Computed values

Within r2SCAN and r2SCAN+rVV10, AgGaGeSe4 (space group I-4) (remark: signs depend on the cell's orientation) is found to have a r41 of 5.56 pm/V, a r63 of 3.79 pm/V, a r51 of -0.56 pm/V and a r13 of -0.13 pm/V.